Q: What does DFT-r2SCAN give for Y2AgAl3 in Cm?
A: The magnetization M is 0.1 μB per atom.

Task: estimate the HSEsol result for Be8Si8Sb15Te in C2.
Answer: magnetization M 0.0 μB per atom

Q: What does DFT-HSE06 give for Ca4Sb2Te in I-42d?
A: The magnetization M is 0.0 μB per atom.

Q: What does r²SCAN+rVV10 give for YSc2Sb in P42/n?
A: The magnetization M is 0.2 μB per atom.

Task: estimate the DFT-PBEsol result for MoSi in P4/nmm.
Answer: magnetization M 0.0 μB per atom

Task: estimate the DFT-r2SCAN result for BaAl2Ti2O8 in C2/c.
Answer: magnetization M 0.0 μB per atom

Q: What does DFT-r2SCAN give for antiperovskite Nd3PbN (remark: 4f moments left out)?
A: The magnetization M is 0.0 μB per atom.

Q: What does DFT-r2SCAN give for Au3Zn in Pm-3m?
A: The magnetization M is 0.0 μB per atom.

Q: What does DFT-r2SCAN give for MnSnSb2O8 in Cmmm?
A: The magnetization M is 0.0 μB per atom.

Q: What does r²SCAN+rVV10 give for IrSn3S in P4/nmm?
A: The magnetization M is 0.0 μB per atom.

Task: estimate the r²SCAN+D4 result for AgBiO2 in P21/m.
Answer: magnetization M 0.0 μB per atom

Q: What does DFT-r2SCAN give for Sc4MgPt5 in P4/mmm?
A: The magnetization M is 0.0 μB per atom.

Q: What does DFT-HSE06 give for Y2HfO5 in Cmcm?
A: The magnetization M is 0.0 μB per atom.

Q: What does r²SCAN+rVV10 give for 3C-AlN?
A: The magnetization M is 0.0 μB per atom.

Q: What does DFT (LDA) give for Y2C in R-3m?
A: The magnetization M is 0.0 μB per atom.

Q: What does DFT-PBEsol give for LaPdIn5 in P4/mmm?
A: The magnetization M is 0.0 μB per atom.